{"formula": "Cs3Li3As2", "sg": "R-3m", "xc": "DD-r²SCANH", "calculated band gap [eV]": 2.17}
{"formula": "Zr6RuC", "sg": "P-1", "case": "in the Zr6RuO lattice", "xc": "HSE06 hybrid DFT", "calculated band gap [eV]": 0.00}